DFT results

Calculations on FeSbO4 (space group I41md) with PET-OMat-S (machine-learned potential) yield an elastic stiffness coefficient c44 of 92.86 GPa, a Voigt-Reuss-Hill Poisson ratio ν_VRH of 0.329, a polycrystalline longitudinal elastic wave velocity v_l of 6.763 km s⁻¹, a transverse sound velocity v_t of the polycrystalline aggregate of 3.416 km s⁻¹ and a Debye characteristic temperature from elastic data of 505.1 K.
Calculations on Co3Ni4 (space group I4/mmm, tetragonal) (+2.4% uniaxial strain along [001]) with r²SCAN yield a net magnetization of 1.17 μB/atom.